## AlGaO3 in R3c, #161, (11-20) surface plane, 9.8 Å film
DFT (PBEsol) results
conduction band minimum below the vacuum level: 4.83 eV

## O6Sn5Zn in Pmm2, #25, 2D sheet, 1 layer
vdW-DF results
remark: doubtful
conduction band minimum below the vacuum level: 2.16 eV